First-principles data

We ran hybrid DFT (HSE06) on As16S17 (space group P2, monoclinic) and found that its calculated band-gap energy is 2.31 eV.
When ilmenite-type lithium metaarsenate (space group R-3, rhombohedral) is calculated with Boltzmann equation in r2SCAN+rVV10, the coherence fraction κ_C/(κ_P + κ_C) at 300 K from r2SCAN BTE calculations is 1.75 %, the lattice thermal conductivity anisotropy ratio κ_max/κ_min at 300 K (BTE, r2SCAN) is 3.59, the lowest directional κ_L at 300 K (r2SCAN, phonon BTE) is 8.15 W/m·K, the mean fractional phonon linewidth at T = 300 K from r²SCAN Boltzmann transport calculations is 1.39 %, the average κ_L at 300 K (BTE, r2SCAN) is 22.22 W/m·K and the direction-averaged lattice thermal conductivity κ_L for 20 nm grains at 300 K from dispersion-corrected r2SCAN is 6.85 W/m·K.